{"compound": "CaF2-type NiSi2", "system": "Mg on the Si site (Mg_Si), 1 in 32", "method": "r2SCAN+SOC", "remark": "doubtful", "substitutional energy [eV]": -0.47}
{"compound": "Mg2Ga", "space_group": "P-62m", "system": "Pb substituting for Mg (13-fold site), 1 in 18", "method": "r2SCAN+rVV10", "substitutional energy [eV]": 0.67}
{"compound": "Ti3IrO", "space_group": "Cmcm, no. 63", "system": "Pb on the Ir site (Pb_Ir), 1 in 6", "method": "r2SCAN+rVV10", "remark": "doubtful: it includes the strain energy of another functional's geometry", "substitutional energy [eV]": 2.88}
{"compound": "TiRuAl5", "space_group": "P4/mmm, no. 123", "system": "Nb on the Ti site (Nb_Ti), 1 in 4", "method": "hybrid DFT (HSE06)", "substitutional energy [eV]": 0.14}
{"compound": "Ta3CrSe8", "space_group": "P-6m2, no. 187", "system": "Sb on the Ta site (Sb_Ta) (site 2 of 2), 1 in 9", "method": "rVV10", "remark": "not the ground state", "substitutional energy [eV]": 3.19}
{"compound": "Nb2Mo2O11", "space_group": "R-3m, no. 166", "system": "Ta on the Mo site (Ta_Mo), 1 in 4", "method": "rVV10", "substitutional energy [eV]": -0.05}
{"compound": "ordered In0.6Ga0.4P", "space_group": "Cm, no. 8", "system": "Cd on the In site (Cd_In) (site 1 of 3), 1 in 9", "method": "DFT (r2SCAN)", "substitutional energy [eV]": 1.18}
{"compound": "ThSi2-type YSi2", "space_group": "I41/amd, no. 141", "system": "Sc on the Y site (Sc_Y), 1 in 10", "method": "DFT (PBEsol)", "substitutional energy [eV]": 0.62}
{"compound": "double perovskite Ba2CdWO6", "system": "Ga on the Cd site (Ga_Cd), 1 in 4", "method": "DFT (LDA)", "remark": "doubtful: it includes the strain energy of another functional's geometry", "substitutional energy [eV]": 0.00}
{"compound": "MgHg2Zn2Te5", "space_group": "I-4m2, no. 119", "system": "Al on the Mg site (Al_Mg), 1 in 5", "method": "GAM", "remark": "doubtful: it includes the strain energy of another functional's geometry", "substitutional energy [eV]": 1.56}
{"compound": "anatase TiO2", "system": "As on the O site (As_O), 1 in 20", "method": "DFT (r2SCAN)", "substitutional energy [eV]": 7.69}
{"compound": "ordered HfSe1.5Te0.5", "space_group": "Pm, no. 6", "system": "Cl on the Se site (Cl_Se) (site 2 of 3), 1 in 12", "method": "mBEEF", "remark": "doubtful: it includes the strain energy of another functional's geometry", "substitutional energy [eV]": -0.44}
{"compound": "Pt5SnSb", "space_group": "P4/mmm, no. 123", "system": "In on the Sb site (In_Sb), 1 in 4", "method": "PET-OMat-S (machine-learned potential)", "substitutional energy [eV]": 0.12}
{"compound": "TiMnRh2", "space_group": "P4/mmm", "system": "Ni substituting for Mn, 1 in 8", "method": "DFT (PBEsol)", "substitutional energy [eV]": 0.28}
{"compound": "Zr6AuBi2", "space_group": "P31m", "system": "Hf substituting for Zr (11-fold site), 1 in 18", "method": "DFT (r2SCAN)", "substitutional energy [eV]": 0.43}
{"compound": "Sc4C2SbP", "space_group": "P-6m2, no. 187", "system": "Sn on the Sb site (Sn_Sb), 1 in 4", "method": "r2SCAN-L", "remark": "doubtful: it includes the strain energy of another functional's geometry", "substitutional energy [eV]": 0.27}
{"compound": "InGa5AlSb7", "space_group": "Cm, no. 8", "system": "Ge on the Sb site (Ge_Sb) (site 4 of 7), 1 in 21", "method": "MACE-MPA-0 (machine-learned potential)", "substitutional energy [eV]": 0.51}
{"compound": "ScIn3GaN5", "space_group": "Imm2, no. 44", "system": "Al on the In site (Al_In) (site 1 of 3), 1 in 15", "method": "r2SCAN+rVV10", "substitutional energy [eV]": -2.83}
{"compound": "soluble anhydrite (CaSO4)", "space_group": "P6422, no. 181", "system": "Ta on the S site (Ta_S), 1 in 6", "method": "hybrid DFT (HSE06)", "substitutional energy [eV]": 0.11}
{"compound": "Mg12AuIn3", "space_group": "P4/mmm, no. 123", "system": "Tl on the In site (Tl_In) (site 1 of 2), 1 in 6", "method": "hybrid DFT (HSE06)", "substitutional energy [eV]": 0.17}
{"compound": "ScAgZn2", "space_group": "Fm-3m", "system": "Hf substituting for Sc, 1 in 8", "method": "DFT (r2SCAN)", "substitutional energy [eV]": 0.75}
{"compound": "ordered Ge1.5Si3.5C", "space_group": "Cm, no. 8", "system": "S on the C site (S_C) (next to 2 Ge and 2 Si), 1 in 6", "method": "DFT (LDA)", "remark": "doubtful: it includes the strain energy of another functional's geometry", "substitutional energy [eV]": -0.83}
{"compound": "BaZrAs2O8", "space_group": "C2/m, no. 12", "system": "Ge on the As site (Ge_As), 1 in 8", "method": "r2SCAN+rVV10", "remark": "doubtful: it includes the strain energy of another functional's geometry", "substitutional energy [eV]": 1.24}
{"compound": "LaNi2Al5", "space_group": "Immm", "system": "Zn substituting for Ni, 1 in 8", "method": "BLYP", "remark": "doubtful: it includes the strain energy of another functional's geometry", "substitutional energy [eV]": 1.53}